DFT results

At the r²SCAN+rVV10 with HSE06 band edges level, a N substitutional on S (N<sub>S</sub>) in rhombohedral KLaS<sub>2</sub> (space group No. 166) (under the most favorable growth conditions for the defect) shows a ΔH<sub>f</sub> (E<sub>F</sub> = E<sub>VBM</sub> + E<sub>g</sub>/2) of 1.19 eV.

At the DFT-HSE06 level, a (110)-oriented monoclinic C<sub>16</sub>H<sub>14</sub>CaN<sub>2</sub>O<sub>4</sub> surface (space group No. 15) (terminated by half a plane of H over H, from the bulk band edges) shows an electron affinity χ of 2.3 eV.

According to DFT-r2SCAN, the (010) surface of Sn4(C2O4)(PO4)2 (space group P21/c) (ending in O (out of CO) over Sn, O (out of SnO), O, P, O, Sn (out of SnO), C (out of CO), 4 O, CO, Sn, SnO, O, O, P, P, O, O, SnO, Sn, CO and 4 O) has a mean tensile surface stress (τ<sub>11</sub> + τ<sub>22</sub>)/2 of -0.1 N/m.

At the DFT-HSE06 level, a (001)-oriented tetragonal Ca<sub>2</sub>Al(SO<sub>4</sub>)<sub>2</sub>ClF<sub>2</sub>·4H<sub>2</sub>O surface (space group No. 87) (terminated by F over 4 H, from the bulk band edges) shows an IP of 9.4 eV.

At the r²SCAN+rVV10 level, monoclinic In<sub>2</sub>Te<sub>2</sub>S (space group No. 12) shows a calculated monolayer band gap of 1.65 eV and a calculated monolayer band gap with spin-orbit coupling of 1.58 eV.

According to DFT-r2SCAN, a (001)-oriented monoclinic BaNi<sub>2</sub>S<sub>4</sub> surface (space group No. 11) (terminated by half a plane of BaS over BaS, from the bulk band edges) has an electron affinity χ of 3.2 eV.

At the r²SCAN+rVV10 with HSE06 band edges level, Ru at an interstitial site (Ru<sub>i</sub>) in B1 PbS (under the most favorable growth conditions for the defect) (remark: further charges may be stable) shows a ΔH<sub>f</sub> (E<sub>F</sub> = E<sub>VBM</sub> + E<sub>g</sub>/2) of 3.18 eV.

According to DD-RSH-CAM, a Ca substitutional on Na (Ca<sub>Na</sub>) in tetragonal NaBH<sub>4</sub> (space group No. 137) has an E(0/1+) - E<sub>VBM</sub> of 8.39 eV, an E<sub>CBM</sub> - E(0/1+) of 1.55 eV, an E(1-/0) - E<sub>VBM</sub> of 9.11 eV and an E<sub>CBM</sub> - E(1-/0) of 0.83 eV.

At the DFT-HSE06 level, a complex of H at an interstitial site and a vacancy on the W sublattice (H<sub>i</sub>–V<sub>W</sub>) in 2H-WS<sub>2</sub> (space group No. 194) shows a spin magnetic moment in the 0 charge state of 1 Bohr magnetons and a spin magnetic moment in the -2 charge state of 1 Bohr magnetons.

According to r²SCAN+U, a random alloy of CaV0.125Sn0.875O3 (space group Pnma) has a mixing enthalpy ΔH<sub>mix</sub> of 9.0 meV per atom, an Ω (regular solution model) of 0.410 eV per shared site, a density of 5.40 g/cm³ and an excess volume relative to Vegard's law of 0.2 %.

At the r²SCAN+rVV10 level, MgZnSn2As4 (space group I-4) shows a minimum zinc–arsenic bond distance d<sub>min</sub> of 2.47 angstrom, a minimum magnesium–arsenic bond distance d<sub>min</sub> of 2.59 angstrom and a minimum tin–arsenic bond distance d<sub>min</sub> of 2.61 angstrom.

At the r²SCAN with HSE06 band edges level, a Zr substitutional on Y (Zr<sub>Y</sub>) in monoclinic YIn<sub>3</sub>S<sub>6</sub> (space group No. 11) (under the most favorable growth conditions for the defect) (remark: further charges may be stable) shows a ΔH<sub>f</sub> (E<sub>F</sub> = E<sub>VBM</sub> + E<sub>g</sub>/2) of -0.01 eV.